First-principles data

r2SCAN meta-GGA predicts that Na2W2O7 (Cmce) has a low-frequency dielectric constant of 8.6. In experiments on it, the static permittivity is 8.1 (ceramic, microwave frequency). r2SCAN meta-GGA gives Na$_2$Si$_2$O$_5$ (P2$_1$, #4) a low-frequency dielectric constant of 5.0.